{"compound": "YSc2In3Te4S2", "space_group": "C2", "method": "DFT (PBEsol)", "remark": "doubtful: the cell and its end members may not have kept one structure", "mixing enthalpy with respect to C2/m YSc2In3Te6 and C2/m YSc2In3S6 [meV per atom]": 11.46}